DFT results

When the (10-10) surface of ScAgTe2 (P-3m1) (10.8 Å film) is calculated with PBEsol, the VBM depth below vacuum is 4.95 eV.
We ran PBEsol on a (110)-oriented surface of Pb₄SnS₅ (I4/m, #87) (6.6 Å thick film) and found that its VBM depth below vacuum is 4.16 eV.
We ran r2SCAN on a (001)-oriented film of GeO₂ (around 10 angstroms thick, outermost oxygen swapped out for sulfur) and found that its VBM depth below vacuum is 5.42 eV.
We ran rVV10 on an ultrathin sheet of Ga₂Te₅ (C2/m, #12) (2-layer-thick film) and found that its VBM depth below vacuum is 5.00 eV.
When the (001) surface of B-Ta2O5 (C2/c) (13.4 Å film) is calculated with LDA, the VBM depth below vacuum is 8.72 eV.
When the (11-20) surface of La2LuScO6 (P3m1) (3.7 Å film) is calculated with sX-LDA, the VBM depth below vacuum is 5.06 eV.
We ran HSE06 on a (112̄0)-oriented surface of Ga₄BP₄Sb (R3m, #160) (7.6 Å thick film) and found that its VBM depth below vacuum is 5.15 eV.
When a (110)-oriented surface of MgAuBiTe₃ (P2₁/m, #11) (7.8 Å thick film) is calculated with HSE06, the VBM depth below vacuum is 5.31 eV.
When a (001)-oriented surface of SnGe₅ (P2₁/m, #11) (hydrogen-terminated film, 10.1 Å thick) is calculated with MS0, the VBM depth below vacuum is 4.59 eV.
We ran PBEsol on a (100)-oriented surface of orthorhombic perovskite YGaO₃ (5.5 Å thick film) and found that its VBM depth below vacuum is 5.79 eV.
When a (110)-oriented surface of KSrBr₃ (Cmcm, #63) (12.6 Å thick film) is calculated with HISS+SOC, the VBM depth below vacuum is 7.56 eV.
When the (110) surface of Al2Se3 (Imm2) (10.9 Å film) is calculated with BLYP, the VBM depth below vacuum is 6.00 eV.
When an ultrathin sheet of Mg₃H₄Si₂O₉ (P31m, #157) (thickness 1 layer) is calculated with r2SCAN+D3(BJ) (remark: doubtful), the VBM depth below vacuum is 4.66 eV.
We ran r2SCAN+D4 on the (100) surface of KAuO2 (Cmcm) (4.3 Å film) and found that its VBM depth below vacuum is 3.66 eV.
When a (100)-oriented surface of Sr₂HfS₄ (Pbam, #55) (7.3 Å thick film) is calculated with rev-vdW-DF2, the VBM depth below vacuum is 5.04 eV.
When a (100)-oriented surface of Fr₂TaOCl₅ (I4mm, #107) (10.6 Å thick film) is calculated with r2SCAN+D3(BJ)-ATM, the VBM depth below vacuum is 6.92 eV.
We ran PBEsol on the (100) surface of YScIn2N4 (I-4m2) (4.7 Å film) and found that its VBM depth below vacuum is 4.06 eV.
We ran HSE06 on an ultrathin sheet of SiBiTe₃ and found that its VBM depth below vacuum is 5.76 eV.
When an ultrathin sheet of Zr₂Se₃Te (C2/m, #12) (thickness 1 layer) is calculated with MS-B86bl, the VBM depth below vacuum is 5.03 eV.
When the (10-10) surface of InAl2P2As (P63mc) (3.5 Å film) is calculated with r2SCAN, the VBM depth below vacuum is 5.29 eV.
When the (100) surface of In2GaP2Sb (I-4m2) (4.2 Å film) is calculated with SCAN+rVV10, the VBM depth below vacuum is 4.63 eV.
As measured, HgS (phase not stated) has an ionisation energy of 5.9 eV (photoelectric threshold). We ran r2SCAN on a (100)-oriented surface of HgS (Pmmn, #59) (8.4 Å thick film) and found that its VBM depth below vacuum is 6.00 eV.
We ran HSE06 on a (100)-oriented surface of PdF₄ (Fdd2, #43) (11.5 Å thick film) and found that its VBM depth below vacuum is 10.15 eV.
When a (010)-oriented surface of CaO₂ (C2/c, #15) (8.9 Å thick film) is calculated with WC, the VBM depth below vacuum is 3.25 eV.